{"formula": "rhombohedral Rb₄SnCl₆ (rubidium tin chloride)", "sg": "R3̄c", "xc": "r2SCAN+rVV10", "formation energy [eV per atom]": -2.01}